{"formula": "aqueous [Zn(NH2OH)(H2O)5]²⁺", "case": "octahedral, singlet, ligand bound by 1 amine N, protonated at O on N; ligand, in any protonation state: hydroxylamine", "xc": "B3LYP-D4/C-PCM with no outer waters", "remark": "a structure keeps a stray imaginary mode", "Zn–N(amine) bond length [Å]": 2.136, "shortest bond distance between zinc and an aqua ligand [Å]": 2.132, "length of the longest zinc–water bond [Å]": 2.154}